At the PBE level, one-third collapsed orthorhombic Ni₂SrP₂ shows a formation energy of -0.80 eV/atom.

At the GFN1-xTB (tight binding) level, ordered Ge₀.₁₂₅Si₀.₈₇₅ (Amm2) (uniaxial strain ε = -0.5% along [001]) shows a lowest optical phonon at the zone centre (negative if imaginary) of 76.65 cm⁻¹.

At the PET-OMat-S (machine-learned potential) level, Pt2Ni2GeSi3 (Pm) shows a lowest optical phonon at the zone centre (negative if imaginary) of 81.66 cm⁻¹.

According to SevenNet-l3i5 (machine-learned potential), MnBO₃ (R3̄c) has a volume of 9.5 Å³/atom.